{"formula": "orthorhombic TiTaPt2Al4", "sg": "Pmm2, #25", "case": "point defect Ta_Al× (site 2 of 4), 32-site supercell, all Δμ = 0 relative to the elemental phases", "xc": "vdW-DF2", "remark": "doubtful: it includes the strain energy of another functional's geometry", "E_form [eV]": 0.38}